At the r²SCAN level, C4Cl6 in C2/m, No. 12 (under 3 GPa pressure) shows a theoretical band gap of 4.18 eV.

At the r2SCANh level, AuSb3O6 in P2/m, No. 10 (under 5 GPa pressure) shows a theoretical band gap of 1.21 eV.

At the GGA-PBEsol level, InAlBSb3 in P1, No. 1 (Cm site ordering, fraction of unlike pairs = 71%) shows an electronic density of states near the Fermi level (within about 0.4 eV) of 0.071 states/eV per atom.

According to GGA-PBEsol, MnFe2Pt2Pd5 in P4mm, No. 99 (biaxially strained by -0.8% in the (001) plane) has an ε⊥ (normal to the (001) plane) of 0.969 %.

At the HSE level, Co2PtPd in P4/nmm shows a theoretical band gap of 0.00 eV.

At the GGA-PBEsol level, Cr3Au5 in Cmmm, No. 65 (biaxially strained by +3% in the (001) plane) (remark: not the ground state) shows an electronic density of states near the Fermi level (within about 0.2 eV) of 0.820 states/eV per atom, a spin polarization near the Fermi level of 46.85 %, a largest on-site spin moment of 3.601 μ_B, an energy relative to the unstrained structure of 12.97 meV atom⁻¹ and a mean in-plane stress (negative in compression) of 3.992 GPa.

At the DD-r2SCANH level, CsIF6 in R-3, No. 148 shows a theoretical band gap of 7.87 eV.

At the SOGGA11 level, W2CoNi2Si4 in P3m1, No. 156 shows a volume of 14.6 A^3/atom.

According to rev-vdW-DF2, Ta2Si in I4/mcm, No. 140 (+2.4% axial strain along [110] at fixed cross-section) has an electronic density of states near the Fermi level (within about 0.2 eV) of 0.559 states/eV per atom.

According to r²SCAN, SrSnSe2 in Pmc21, No. 26 has a volume of 30.2 A^3/atom.

According to r²SCAN, beta-MoB (under biaxial strain of +1% in the (100) plane, other dimensions fixed) has an electronic density of states near the Fermi level (within about 0.2 eV) of 0.440 states/eV per atom, an average band velocity magnitude at EF of 5.843 10⁵ m/s, an energy relative to the unstrained structure of 4.862 meV atom⁻¹ and a mean in-plane stress (negative in compression) of 7.361 GPa.

According to PET-OMat-S (machine-learned potential), CeCu2Pb2 in I4/mmm, No. 139 (remark: without LO-TO splitting) has a maximum zone-center phonon frequency (no LO-TO splitting) of 160 1/cm.